Calculated properties

| formula | symmetry | system | method | remark | result |
|---|---|---|---|---|---|
| aqueous cleavage of the B-O bond of [B(OH)3-OSiH3]⁻ (a cluster model of borosilicate glass) by H3PO4 | - | microsolvated by 3 additional H2O, c(etchant) = 1 mol/L, dissociative path | PBE0-D3(BJ)/SMD//B3LYP-D4 | this method missed its lab check; the change with temperature is unreliable | log10 of the Eyring rate per bond in s⁻¹ (80 °C, 1 mol/L of etchant) 6.3; log10 of the Eyring rate per bond in s⁻¹ (160 °C, 1 mol/L of etchant) 7.5 |
| clean Ru(0001) surface | - | butylphosphonic acid adsorbed, surface cell area 1.01 nm² | r2SCAN+rVV10 | - | molecular adsorption energy (negative if bound) -1.78 eV |
| elementary step SiIN(CH$_{3}$)$_{2}$* → N(CH$_{3}$)$_{2}$* + SiI* over the Si termination of C49-TiSi$_{2}$(021) indexed with a < c < b | - | - | r2SCAN+rVV10//rev-vdW-DF2 | the same calculation in rev-vdW-DF2 missed its lab check | activation barrier from the adsorbed reactant 0.33 eV |
| amorphous InGaZnO$_{4}$ | - | Ga atom (bonded to 4 O; 3.85 Å from the defect) at an O vacancy holding one H (charge +1; as H on metal; the missing O was bonded to 2 Ga and 1 Zn; nearest metals Ga at 1.8 Å, Zn at 1.8 Å, Ga at 2.9 Å, Zn at 3.8 Å and Ga at 3.9 Å) | HSE06 on r2SCAN geometries | such values missed their lab check; a learned potential made the glass | quadrupole coupling C_Q of ⁷¹Ga 11.6 MHz |
| organosilicate glass (SiCOH) with CH3/Si = 1 (Si$_{22}$C$_{22}$O$_{33}$H$_{66}$ model) | - | one CO molecule, energetically preferred site in one glass model, centered 2.31 Å from the nearest atom of the unperturbed network, closest approach O–H at 2.62 Å | r2SCAN on r2SCAN+rVV10 geometries | not checked against measurements; the glass is a bond-switching model | solution energy (from the free gas, negative if bound) -0.03 eV |
| tBuOH adsorbed on hydroxylated anatase TiO2(001), with 4.7 terminal OH per nm² | - | molecularly adsorbed at 0.78 per nm² | r2SCAN+rVV10 | not checked against measurements; the real surface's reconstruction is left out | adsorption energy (negative if bound) -0.93 eV |
| the gas-phase dissociation HfCp2F⁺ → HfCpF + Cp⁺ | - | - | ωB97M-V//ωB97X-D3(BJ) | not checked against measurements; spin-contaminated | dissociation energy at 0 K 7.00 eV |
| gas-phase reaction In(CF3)3 → In(CF3)2 + CF3 | - | - | ωB97M(2)//PBE0-D3(BJ) | not checked against measurements | bond dissociation enthalpy at 298 K 243.1 kJ/mol |
| gaseous BH(NEtMe) | - | name: (ethylmethylamido)hydridoboron | binary-encounter-Bethe (BEB) theory on Hartree-Fock orbitals with an ωB97M-V threshold | not checked against measurements | peak total electron-impact ionization cross section 12.4 Å²; electron energy at the peak of the ionization cross section 74 eV |
| amorphous In-Ga-Zn oxide (In:Ga:Zn = 2:2:1) | - | In atom (bonded to 6 O; 2.81 Å from the defect) at interstitial H (charge +1; as a hydroxyl; nearest metals Ga at 2.5 Å, Zn at 2.6 Å, In at 2.8 Å, In at 2.8 Å and In at 3.0 Å) | HSE06 on r2SCAN geometries | such values missed their lab check, which had only other elements; a learned potential made the glass | quadrupole coupling C_Q of ¹¹⁵In -285 MHz |
| diamond cubic Si | Fd-3m | vacancy of Si next to interstitial O, charge +1, spin 1/2, about C2v symmetry, nucleus: Si with 4 Si at 2.35 Å, 3.86 Å from the atom with the most spin, mean of 2 alike | r2SCAN on HSE06 geometries | - | net spin on the atom (in its Voronoi cell) 0.002 electrons |
| cubic Mo | Im-3m, no. 229 | migration of the sulfur interstitial, at the top of the highest barrier on the 3D diffusion pathway, 6 Mo neighboring S | DFT-r2SCAN | - | Bader charge of S -1.12 e; Bader volume of S 13.4 Å³ |